DFT results

formula & space group & system & method & lattice parameter a [Å] & ⟨dNN⟩ (dopant site, 4-fold coordination) [Å] & per-atom volume change ΔV/V0 [%] \\
\hline
cubic cobalt sulfarsenide & #198 & P substituting for S, 25% P substitution & r²SCAN & 5.558 & 2.265 & 0.047 \\